DFT results

1. spinel Sn3N4 (Fd-3m, #227): r2SCAN + spin-orbit coupling (remark: The undoped crystal's own electrons and holes change the coefficient by 10 μV/K or more up to 10¹⁹ per cm³ at 900 K, and the second set's often at heavier doping and lower temperature too. Those values, of which some even have their sign reversed, hang on the gap, and on giving electrons and holes the same relaxation time. r2SCAN usually makes a gap too narrow. HSE06 gives these bands a gap of 1.64 eV) carrier concentration n = p in the undoped material at 600 K 1.4e+16 per cm³, carrier concentration n = p in the undoped material at 900 K 4.8e+17 per cm³